| crystal | space group | theory | remark | ΔH$_f$ [eV per atom] |
|---|---|---|---|---|
| Fe5Ni3Pt2 | R-3m | PET-OMat-S (machine-learned potential) | - | 0.03 |
| orthorhombic CuNaH$_2$O$_2$ | Pccm | DFT-PBE | - | -0.84 |
| monoclinic PbCdPt$_2$Ce$_2$ | Cm | DFT-PBE | - | -0.70 |
| monoclinic YCuCl$_4$ | P2/m | PET-OMAD-S+D3(BJ) (machine-learned potential) | - | -1.67 |
| tetragonal Zr$_2$HfPb$_3$O$_9$ | P4/mmm | SevenNet-l3i5 (machine-learned potential) | - | -2.43 |
| tetragonal YSi$_2$NbO$_8$ | I-4 | DFT-PBEsol | - | -2.99 |
| Ba2TiNbO6 | P4/mmm | PW91 | doubtful: it includes the strain energy of another functional's geometry | -3.11 |
| orthorhombic NbTa$_2$CN$_2$ | Imm2 | revTPSS | doubtful: it includes the strain energy of another functional's geometry | -0.89 |
| tetragonal Zr$_2$SrBaO$_6$ | P4/mmm | DFT (r2SCAN) | doubtful: it includes the strain energy of another functional's geometry | -3.62 |
| orthorhombic Cu$_2$Cs$_2$Br$_3$Cl$_3$ | Fmm2 | PBE+D3(BJ) | - | -1.21 |
| orthorhombic Sn$_2$CoAu | Imm2 | DFT (LDA) | - | -0.14 |
| monoclinic Mo$_2$Nb$_3$N$_5$ | C2/m | PET-OMat-S (machine-learned potential) | - | -0.66 |
| hexagonal Ga$_5$Hg | P-6m2 | DFT (LDA) | doubtful: it includes the strain energy of another functional's geometry | 0.07 |
| monoclinic Bi$_2$Mg$_2$O$_7$ | C2/m | DFT (r2SCAN) | - | -1.53 |
| tetragonal Al$_2$GaF$_9$ | P4/mmm | PET-MAD-S 1.6+D3(BJ) (machine-learned potential) | - | -3.54 |
| orthorhombic In$_2$CdSe$_2$Te$_2$ | Aem2 | DFT-PBE | - | -0.46 |